Computed values

compound; symmetry; case; functional; remark; result
Y₂RuPd(331); Fm-3m, No. 225; -; DFT (r2SCAN); -; electron work function 3.38 eV
Sc₂Hf₂HO; P-4m2, No. 115; -; DFT (PBE); -; "D_calc 7.30 g cm⁻³; decomposition energy (negative if stable) 140 meV/atom; atomization energy per atom 5.42 eV atom⁻¹; electronic density of states at the Fermi level N(EF) 0.66 per eV per atom"
BaPd₂Si; Pmmn, No. 59; -; DFT (PBEsol); -; formation energy from the elements -0.73 eV atom⁻¹
WSe2: monolayer WSe2 with 2 Nb added, and 1 Se and 2 W removed, structure 71b864; -; -; our DFT code (PBEsol); -; E − E_start -0.27 eV
WS₂ grown in a hydrogen ambient (10^−3.5 bar, 1100 °C, anion share 0.3) with Ta at a doping level of 10^20.6 cm⁻³ and given a post-growth anneal at 425 °C; -; -; VASP (PBEsol); hydrogen from H2 or its compound with the anion, whichever gives it the lower chemical potential; "base-10 logarithm of the hole concentration per cm³ 20.60; log₁₀ of the solubility C_sol in cm⁻³ 20.97; thermodynamic supersaturation -0.303 eV"
KH₄F₅(111); P4/nbm, No. 125; another termination; r2SCAN+rVV10; -; surface formation energy 0.20 J m-2
Li₂TlCl₃; Immm, No. 71; -; r2SCAN+rVV10; -; "D_calc 4.10 g cm⁻³; decomposition energy (negative if stable) 21 meV/atom; atomization energy per atom 3.39 eV atom⁻¹"
H|Si1Ge2Si1|NC at −2% strain with 10.5×10¹² electrons per cm²; -; -; our DFT code (LDA, charged gate); -; "electric-field-induced band gap shift -49 meV; Vg 1.72 V; gate-stack CET 1.67 nm"
LaAg2In; Fm-3m; (110) surface; DFT (PBE); -; surface formation energy 0.85 J m-2
Ti2MoBi; I4/mmm; -; DFT (r2SCAN); -; "D_calc 7.83 g cm⁻³; decomposition energy (negative if stable) 149 meV/atom; atomization energy per atom 4.38 eV atom⁻¹; electronic density of states at the Fermi level N(EF) 0.76 per eV per atom"
delafossite TmAgO₂; -; -; DFT (r2SCAN); 4f moments left out; net magnetic moment μ 0.00 μB/atom
Sr₆Sb₂O₁₁; P1, No. 1; -; DFT (r2SCAN); -; mean atomic volume 16.1 Å³/atom